ZrPt₂S₂Te₄ (P3m1) | optB88-vdW | cell volume per atom: 25.5 Å³/atom
Nb₅Ag (Cmmm), +1.5% [100] uniaxial strain | HSE06 | N(E) within ~0.2 eV of E_F: 0.688 states/eV per atom | strain-induced change in total energy: 1.858 meV per atom | axial stress under uniaxial loading (tensile positive): 2.494 GPa
tantalum diboride (Pmmn) | rev-vdW-DF2 | E_form: -0.31 eV atom⁻¹; vs experimental value: TaB2 (hexagonal, P6/mmm): formation enthalpy = -209.2 kJ/mol (298 K)
RbY2TlTe4 (P-6m2) | PET-OMat-S (machine-learned potential) | bulk modulus K: 28 GPa
WMo₂Se₂Te₄ (P6̄m2), -1.5% biaxial strain parallel to (0001) | HSE06 | calculated min. direct gap: 1.103 eV
Cu₂OSe (Cc) | BEEF-vdW (remark: doubtful: it includes the strain energy of another functional's geometry) | E_form: -0.24 eV atom⁻¹
Al₂Ga₄As₃Sb₃ (P3m1) | PBEsol | bulk modulus K: 60 GPa
MgHg₂Zn₂Te₅ (I4̄m2) | PBEsol | direction-averaged hole mass m_h (harmonic mean): 0.106 m_0 | Voigt–Reuss–Hill shear modulus: 16.39 GPa | Hill-averaged Young's modulus: 43.69 GPa | C11: 70.06 GPa | C12: 23.45 GPa
magnesium orthogermanate (Imma), with the lattice vectors of Mg₂SiO₄ | HSE06 | calculated band gap: 5.36 eV; vs experimental value: Mg2GeO4 (spinel, Fd-3m): optical gap = 5.1 eV (film, spectroscopic ellipsometry)
GaAl3N3As (P3m1) | HSE06 | calculated band gap: 0.00 eV
SnGe₂SeTeS (Cm) | HSE06 (remark: doubtful: it relaxed to a cell whose proportions differ from the given one's by over 8%) | cell volume per atom: 26.0 Å³/atom
GaSb (P42/mnm) | HSE06 (remark: doubtful: it includes the strain energy of another functional's geometry) | E_form: -0.17 eV atom⁻¹; vs experimental value: GaSb (F-43m): formation enthalpy = -41.8 kJ/mol (298 K)
Cs2Ge2O3 (R-3m) | GAM (remark: without LO-TO splitting) | highest phonon wavenumber at q = 0 (without LO–TO splitting): 551 cm-1
CuAsS (P-3m1) | PET-OMat-S (machine-learned potential) (remark: without LO-TO splitting) | highest phonon wavenumber at q = 0 (without LO–TO splitting): 341 cm-1
tantalum disilicide (P4/nmm), with the lattice vectors of TaGe₂ | WC | calculated band gap: 0.00 eV; vs experimental value: unstrained TaSi2 (P6222): band gap = 0 eV (a metal, no gap)
MgZnTe2 (Pmc21), +2.4% biaxial strain in the (100) plane | r²SCAN | lowest optical-branch frequency at the BZ center (negative for an imaginary mode): 41.38 cm-1 | average high-frequency dielectric constant: 6.189 | static refractive index n(0) averaged over directions: 2.488
MoVTe4 (P-6m2) | PBEsol+DMFT | largest persistent d-electron local moment in the paramagnet: 0.776 Bohr magnetons | maximum instantaneous local moment of a d shell: 2.009 Bohr magnetons | quasiparticle mass renormalization: 1.741
moganite (silicon(IV) oxide), +3% biaxial strain parallel to (100) | r²SCAN | longest O bond length in the first coordination shell: 1.619 Å | out-of-plane strain normal to (100): -0.174 %
Mg₂Cd₂ZnSe₅ (I4̄m2) | PET-MAD-S 1.6 (machine-learned potential) (remark: without LO-TO splitting) | highest phonon wavenumber at q = 0 (without LO–TO splitting): 328 cm-1
RbSbTe₂ (R3m) | PET-OMat-S (machine-learned potential) | C44: 13.67 GPa | ν_H: 0.287 | isotropic aggregate V_P: 2.855 km s⁻¹ | transverse sound velocity v_t of the polycrystalline aggregate: 1.560 km s⁻¹ | Debye temperature from elastic constants: 153.2 K
LiAlSiSe₄ (I4̄) | HSE12 (remark: doubtful) | direction-averaged hole mass m_h (harmonic mean): 0.590 m_0
HfZrSe3Te (P3m1), -1.5% uniaxial strain along [1-100] | r2SCAN+D3(BJ) | lowest optical-branch frequency at the BZ center (negative for an imaginary mode): 21.57 cm-1
zinc silicon nitride (P3m1) | LDA (remark: doubtful: it includes the strain energy of another functional's geometry) | E_form: -0.96 eV atom⁻¹
Hf2TiN2 (R-3m) | BEEF-vdW (remark: doubtful: the average over energy may be far from the value at the Fermi level itself, and can even change the other way) | N(E) within ~0.2 eV of E_F: 0.487 states/eV per atom